- a-InGaO (In:Ga = 1:5), O atom (bonded to 1 In and 2 Ga at 1.84 to 2.23 Å), pristine, quenched model 8: LAK on r²SCAN geometries (remark: such values missed their lab check; a learned potential made the glass) quadrupole coupling C_Q of ¹⁷O 6.02 MHz
- a-InZnO (In:Zn = 1:3), O atom (bonded to 2 In and 2 Zn at 2.04 to 2.17 Å), pristine, quenched model 5: r²SCAN with semicore states (remark: such values missed their lab check; a learned potential made the glass; the sign means little, as η is near 1) quadrupole coupling C_Q of ¹⁷O 2.48 MHz
- amorphous In-Ga-Zn oxide (In:Ga:Zn = 10:1:1), O atom (bonded to 3 In; 2.74 Å from the defect) at an O vacancy holding two H (charge +2; as one H on metal and a hydroxyl; the missing O was bonded to 2 In and 1 Ga; nearest metals Ga at 1.8 Å, In at 2.0 Å, In at 2.3 Å, In at 3.2 Å and In at 3.5 Å): LAK on r²SCAN geometries (remark: such values missed their lab check; a learned potential made the glass) quadrupole coupling C_Q of ¹⁷O 3.83 MHz
- a-InZnO (In:Zn = 1:2), O atom (bonded to 1 In and 3 Zn; 3.85 Å from the defect) at interstitial H (charge +1; as a hydroxyl; nearest metals Zn at 2.4 Å, Zn at 2.5 Å, In at 2.7 Å, In at 2.7 Å and Zn at 3.0 Å): LAK on r²SCAN geometries (remark: such values missed their lab check; a learned potential made the glass) quadrupole coupling C_Q of ¹⁷O 2.56 MHz
- a-In–Ga–Zn–O with cation ratio In:Ga:Zn = 1:3:6, O atom (bonded to 1 In and 3 Zn at 1.94 to 2.12 Å), pristine, quenched model 5: r²SCAN with semicore states (remark: such values missed their lab check; a learned potential made the glass) quadrupole coupling C_Q of ¹⁷O -1.78 MHz
- amorphous InGaZnO<sub>4</sub>, O atom (bonded to 1 In, 2 Ga and 1 Zn; 3.59 Å from the defect) at interstitial H (charge -1; as H on metal; nearest metals Ga at 1.7 Å, Zn at 1.7 Å, Zn at 2.7 Å, Ga at 3.3 Å and Ga at 3.3 Å): HSE06 on r²SCAN geometries (remark: such values missed their lab check; a learned potential made the glass; usually not the lowest form at this charge; includes a lasting rearrangement of the glass) quadrupole coupling C_Q of ¹⁷O 2.73 MHz
- a-InGaO (In:Ga = 1:2), O atom (bonded to 3 Ga; to 1 In and 2 Ga without the defect; 3.00 Å from the defect) at an O vacancy (charge 0; the missing O was bonded to 3 Ga; nearest metals Ga at 1.5 Å, Ga at 1.5 Å, Ga at 2.4 Å, Ga at 3.0 Å and Ga at 3.0 Å): DFT-r2SCAN (remark: such values missed their lab check; a learned potential made the glass) quadrupole coupling C_Q of ¹⁷O -5.40 MHz, field-gradient asymmetry η 0.73
- amorphous In-Zn oxide (In:Zn = 5:1), O atom (bonded to 2 In and 1 Zn; 3.70 Å from the defect) at an O vacancy holding one H (charge +1; as H on metal; the missing O was bonded to 3 In and 1 Zn; nearest metals In at 2.1 Å, In at 2.2 Å, In at 2.6 Å, Zn at 3.3 Å and In at 3.4 Å): HSE06 on r²SCAN geometries (remark: such values missed their lab check; a learned potential made the glass) quadrupole coupling C_Q of ¹⁷O 4.16 MHz
- a-In–Ga–Zn–O with cation ratio In:Ga:Zn = 2:3:1, O atom (bonded to 2 In, 1 Ga and 1 Zn; 3.68 Å from the defect) at an O vacancy (charge 0; the missing O was bonded to 1 In and 2 Ga; nearest metals In at 1.6 Å, Ga at 1.8 Å, Ga at 2.1 Å, In at 2.9 Å and In at 3.6 Å): HSE06 on r²SCAN geometries (remark: such values missed their lab check; a learned potential made the glass) quadrupole coupling C_Q of ¹⁷O 3.38 MHz
- amorphous Ga<sub>2</sub>O<sub>3</sub>, O atom (bonded to 3 Ga; 3.93 Å from the defect) at an O vacancy (charge 0; the missing O was bonded to 2 Ga; nearest metals Ga at 1.4 Å, Ga at 1.6 Å, Ga at 2.7 Å, Ga at 3.6 Å and Ga at 3.6 Å): DFT-r2SCAN (remark: such values missed their lab check; a learned potential made the glass) quadrupole coupling C_Q of ¹⁷O 5.19 MHz, field-gradient asymmetry η 0.11
- a-In–Ga–Zn–O with cation ratio In:Ga:Zn = 2:1:1, O atom (bonded to 1 In and 3 Ga; 3.03 Å from the defect) at an O vacancy with one H 2.1 Å away (charge -1; as H on metal; the missing O was bonded to 2 Ga and 1 Zn; the metals nearest to the vacant site are Ga at 1.6 Å, Zn at 1.9 Å, Ga at 1.9 Å, Ga at 2.7 Å and Zn at 3.4 Å): LAK on r²SCAN geometries (remark: such values missed their lab check; a learned potential made the glass; it may ionize in a larger cell; metals trap two of the electrons, and in HSE06 such forms are almost never as stable as charge +1) quadrupole coupling C_Q of ¹⁷O -1.62 MHz
- a-GaZnO (Ga:Zn = 1:1), O atom (bonded to 1 Ga and 2 Zn; 3.56 Å from the defect) at interstitial H (charge -1; as H on metal; nearest metals Zn at 1.6 Å, Ga at 2.1 Å, Ga at 2.4 Å, Zn at 3.0 Å and Zn at 3.1 Å): LAK on r²SCAN geometries (remark: such values missed their lab check; a learned potential made the glass; usually not the lowest form at this charge) quadrupole coupling C_Q of ¹⁷O 4.81 MHz
- a-In–Ga–Zn–O with cation ratio In:Ga:Zn = 1:1:4, O atom (bonded to 1 In, 1 Ga and 1 Zn; 2.84 Å from the defect) at interstitial H (charge -1; as H on metal; nearest metals Zn at 1.6 Å, Zn at 1.7 Å, Ga at 3.0 Å, Ga at 3.1 Å and Zn at 3.6 Å): DFT-r2SCAN (remark: such values missed their lab check; a learned potential made the glass; usually not the lowest form at this charge) quadrupole coupling C_Q of ¹⁷O 4.31 MHz, field-gradient asymmetry η 0.46
- a-In–Ga–Zn–O with cation ratio In:Ga:Zn = 1:3:2, O atom (bonded to 2 Ga and 2 Zn; to 1 In, 2 Ga and 1 Zn without the defect; 2.90 Å from the defect) at interstitial H (charge -1; as a hydroxyl; nearest metals Ga at 2.3 Å, Zn at 2.5 Å, Zn at 3.0 Å, In at 3.2 Å and Zn at 3.4 Å): HSE06 on r²SCAN geometries (remark: such values missed their lab check; a learned potential made the glass; metals trap two of the electrons, and in HSE06 such forms are almost never as stable as charge +1) quadrupole coupling C_Q of ¹⁷O -3.42 MHz
- a-GaZnO (Ga:Zn = 1:5), O atom (bonded to 4 Zn; 3.22 Å from the defect) at an O vacancy (charge +2; the missing O was bonded to 5 Zn; nearest metals Zn at 2.3 Å, Zn at 2.3 Å, Zn at 2.4 Å, Zn at 2.6 Å and Zn at 2.7 Å): DFT-r2SCAN (remark: such values missed their lab check; a learned potential made the glass; includes a lasting rearrangement of the glass) quadrupole coupling C_Q of ¹⁷O 1.18 MHz, field-gradient asymmetry η 0.89
- a-InGaO (In:Ga = 1:1), O atom (bonded to 2 In and 1 Ga at 1.84 to 2.13 Å), pristine, quenched model 5: r²SCAN with semicore states (remark: such values missed their lab check; a learned potential made the glass) quadrupole coupling C_Q of ¹⁷O 5.46 MHz
- a-GaZnO (Ga:Zn = 2:1), O atom (bonded to 3 Ga; 3.93 Å from the defect) at an O vacancy (charge 0; the missing O was bonded to 2 Ga and 1 Zn; nearest metals Ga at 1.4 Å, Ga at 1.7 Å, Zn at 2.1 Å, Ga at 3.5 Å and Ga at 3.8 Å): HSE06 on r²SCAN geometries (remark: such values missed their lab check; a learned potential made the glass) quadrupole coupling C_Q of ¹⁷O 5.75 MHz
- a-In–Ga–Zn–O with cation ratio In:Ga:Zn = 1:1:2, O atom (bonded to 1 In and 3 Zn; 3.36 Å from the defect) at interstitial H (charge +1; as a hydroxyl; nearest metals Zn at 2.4 Å, Zn at 2.4 Å, Zn at 2.5 Å, In at 2.7 Å and Zn at 2.8 Å): DFT-r2SCAN (remark: such values missed their lab check; a learned potential made the glass; includes a lasting rearrangement of the glass) quadrupole coupling C_Q of ¹⁷O -2.08 MHz, field-gradient asymmetry η 0.66
- amorphous In-Ga-Zn oxide (In:Ga:Zn = 1:4:1), O atom (neighbours Ga at 1.91 Å (which has 4 O), Ga at 1.94 Å (5 O), Ga at 2.04 Å (5 O), In at 2.51 Å (6 O); 2.64 Å from the defect) at an O vacancy holding one H (charge +1; as H on metal; the missing O was bonded to 2 Ga; nearest metals Ga at 1.8 Å, Ga at 2.4 Å, Zn at 2.7 Å, Ga at 2.9 Å and Zn at 3.0 Å): DFT-r2SCAN (remark: such values missed their lab check; a learned potential made the glass) quadrupole coupling C_Q of ¹⁷O 3.88 MHz, field-gradient asymmetry η 0.78
- amorphous In-Ga-Zn oxide (In:Ga:Zn = 1:2:1), O atom (neighbours Ga at 1.87 Å (which has 5 O), Ga at 1.88 Å (3 O), In at 2.08 Å (5 O); 2.57 Å from the defect) at an O vacancy (charge 0; the missing O was bonded to 1 In and 2 Ga; nearest metals Ga at 1.6 Å, Ga at 1.6 Å, In at 2.9 Å, Ga at 3.1 Å and Zn at 3.1 Å): DFT-r2SCAN (remark: such values missed their lab check; a learned potential made the glass) quadrupole coupling C_Q of ¹⁷O 4.16 MHz, field-gradient asymmetry η 0.21
- amorphous In-Ga oxide (In:Ga = 2:1), O atom (bonded to 2 In and 1 Ga; 3.94 Å from the defect) at an O vacancy (charge 0; the missing O was bonded to 4 In; nearest metals In at 1.7 Å, In at 1.9 Å, In at 2.3 Å, In at 2.4 Å and Ga at 3.5 Å): LAK on r²SCAN geometries (remark: such values missed their lab check; a learned potential made the glass; it may ionize in a larger cell) quadrupole coupling C_Q of ¹⁷O 4.54 MHz
- amorphous In-Ga-Zn oxide (In:Ga:Zn = 5:1:6), O atom (bonded to 3 In and 1 Zn; 3.84 Å from the defect) at an O vacancy with one H 3.3 Å away (charge -1; as H on metal; the missing O was bonded to 2 In and 2 Zn; the metals nearest to the vacant site are In at 1.6 Å, Zn at 1.8 Å, Zn at 2.0 Å, Zn at 2.3 Å and Zn at 3.6 Å): DFT-r2SCAN (remark: such values missed their lab check; a learned potential made the glass; it may ionize in a larger cell; metals trap two of the electrons, and in HSE06 such forms are almost never as stable as charge +1) quadrupole coupling C_Q of ¹⁷O 2.02 MHz, field-gradient asymmetry η 0.12
- a-GaZnO (Ga:Zn = 1:2), O atom (bonded to 4 Zn; 2.72 Å from the defect) at interstitial H (charge -1; as H on metal; nearest metals Zn at 1.7 Å, Zn at 1.8 Å, Zn at 2.7 Å, Zn at 3.0 Å and Zn at 3.3 Å): DFT-r2SCAN (remark: such values missed their lab check; a learned potential made the glass; usually not the lowest form at this charge; includes a lasting rearrangement of the glass) quadrupole coupling C_Q of ¹⁷O 2.52 MHz, field-gradient asymmetry η 0.63
- a-In–Ga–Zn–O with cation ratio In:Ga:Zn = 2:1:3, O atom (bonded to 1 In and 3 Zn; 3.21 Å from the defect) at an O vacancy holding one H (charge -1; as H on metal; the missing O was bonded to 1 In and 3 Zn; nearest metals In at 1.6 Å, Zn at 2.0 Å, Zn at 2.0 Å, Zn at 2.2 Å and Zn at 3.1 Å): DFT-r2SCAN (remark: such values missed their lab check; a learned potential made the glass; it may ionize in a larger cell; metals trap two of the electrons, and in HSE06 such forms are almost never as stable as charge +1) quadrupole coupling C_Q of ¹⁷O 2.56 MHz, field-gradient asymmetry η 0.32
- a-In–Ga–Zn–O with cation ratio In:Ga:Zn = 3:2:1, O atom (bonded to 2 In and 1 Ga; 2.77 Å from the defect) at an O vacancy (charge +2; the missing O was bonded to 1 In and 2 Ga; nearest metals Ga at 1.7 Å, In at 2.3 Å, Ga at 2.9 Å, Ga at 3.0 Å and In at 3.5 Å): DFT-r2SCAN (remark: such values missed their lab check; a learned potential made the glass; the sign means little, as η is near 1) quadrupole coupling C_Q of ¹⁷O -3.05 MHz, field-gradient asymmetry η 0.94
- a-In–Ga–Zn–O with cation ratio In:Ga:Zn = 4:1:1, O atom (bonded to 3 In and 1 Ga; 2.65 Å from the defect) at an O vacancy with one H 2.6 Å away (charge -1; as H on metal; the missing O was bonded to 3 In and 1 Zn; the metals nearest to the vacant site are Ga at 1.7 Å, In at 1.7 Å, In at 2.5 Å, In at 2.9 Å and Zn at 3.2 Å): DFT-r2SCAN (remark: such values missed their lab check; a learned potential made the glass; metals trap two of the electrons, and in HSE06 such forms are almost never as stable as charge +1) quadrupole coupling C_Q of ¹⁷O 2.52 MHz, field-gradient asymmetry η 0.69
- a-InGaO (In:Ga = 3:1), O atom (bonded to 1 In and 2 Ga at 1.85 to 2.19 Å), pristine, quenched model 6: LAK on r²SCAN geometries (remark: such values missed their lab check; a learned potential made the glass) quadrupole coupling C_Q of ¹⁷O 6.14 MHz
- a-GaZnO (Ga:Zn = 5:1), O atom (bonded to 3 Ga; 3.70 Å from the defect) at interstitial H (charge +1; as a hydroxyl; nearest metals Ga at 2.3 Å, Ga at 2.5 Å, Zn at 2.6 Å, Ga at 2.6 Å and Zn at 3.1 Å): DFT-r2SCAN (remark: such values missed their lab check; a learned potential made the glass) quadrupole coupling C_Q of ¹⁷O 5.71 MHz, field-gradient asymmetry η 0.27
- a-In–Ga–Zn–O with cation ratio In:Ga:Zn = 3:1:2, O atom (bonded to 2 In, 1 Ga and 1 Zn; 3.73 Å from the defect) at an O vacancy (charge 0; the missing O was bonded to 3 In and 1 Ga; nearest metals In at 1.9 Å, In at 2.1 Å, In at 2.3 Å, Ga at 2.9 Å and Zn at 3.3 Å): LAK on r²SCAN geometries (remark: such values missed their lab check; a learned potential made the glass; the sign means little, as η is near 1) quadrupole coupling C_Q of ¹⁷O -0.94 MHz
- amorphous In-Zn oxide (In:Zn = 2:1), O atom (bonded to 4 In; 3.80 Å from the defect) at an O vacancy holding one H (charge -1; as H on metal; the missing O was bonded to 2 In and 2 Zn; nearest metals Zn at 1.8 Å, In at 1.8 Å, Zn at 2.3 Å, In at 2.3 Å and Zn at 3.3 Å): LAK on r²SCAN geometries (remark: such values missed their lab check; a learned potential made the glass; the structure isn't a minimum in HSE06; it may ionize in a larger cell; metals trap two of the electrons, and in HSE06 such forms are almost never as stable as charge +1) quadrupole coupling C_Q of ¹⁷O -1.66 MHz